Computed values

Task: estimate the MACE-MPA-0 (machine-learned potential) result for ordered Cd0.2Hg0.8S (R3m) (remark: without LO-TO splitting).
Answer: top zone-centre optical mode 265 cm^-1

Task: estimate the DFT (LDA) result for wurtzite CdSe (P63mc) (remark: without LO-TO splitting).
Answer: top zone-centre optical mode 192 cm^-1

Task: estimate the PET-OMat-S (machine-learned potential) result for GaAlN2 (P3m1) (+2% biaxial strain in the (0001) plane) (remark: without LO-TO splitting).
Answer: top zone-centre optical mode 672 cm^-1

Task: estimate the MACE-MPA-0 (machine-learned potential) result for the scandium yttrium nitride ScY2N3 (P-3m1) (remark: without LO-TO splitting).
Answer: top zone-centre optical mode 582 cm^-1